When AgCuAl<sub>2</sub>S<sub>4</sub> [I-42m] is calculated with HSE06, the computed energy band gap is 2.60 eV. When Na<sub>2</sub>SiTeO<sub>6</sub> [R3] is calculated with HSE06, the computed energy band gap is 5.40 eV. When Ba<sub>2</sub>SnS<sub>4</sub> [P2<sub>1</sub>/c] is calculated with HSE06, the computed energy band gap is 3.03 eV. We ran G0W0 with spin-orbit coupling on Zn<sub>2</sub>GaPN<sub>4</sub> [I-4] and found that its computed energy band gap is 4.13 eV. When germanium monoxide (GeO) [P2<sub>1</sub>2<sub>1</sub>2<sub>1</sub>] is calculated with HSE06, the computed energy band gap is 1.47 eV. When chalcopyrite-type CuPN<sub>2</sub> is calculated with HSE06+D3, the computed energy band gap is 3.29 eV. We ran HSE06 on CsHoZnSe<sub>3</sub> [Cmcm] (remark: 4f levels left out) and found that its computed energy band gap is 3.13 eV. When Ga<sub>8</sub>RhTa<sub>7</sub>F<sub>48</sub> [P1] is calculated with HSE06, the computed energy band gap is 3.48 eV.